Simulation summary

Crystal; Symmetry; System; Method; Remark; Result
W2TeO9; Imma; Imma order with 67% unlike pairs; PBEsol; doubtful: it includes the strain energy of another functional's geometry; E_f -1.77 eV per atom
AuCuGa2Se4; I-4; -; B3LYP; -; theoretical electronic band gap 1.13 eV
PbFe2SnO6; Fm-3m; -; PBEsol; -; volume per atom 11.1 Å³ per atom
NaNdO6Zr2; Fm-3m; at 10 GPa; PET-OMat-S (machine-learned potential); -; volume per atom 13.3 Å³ per atom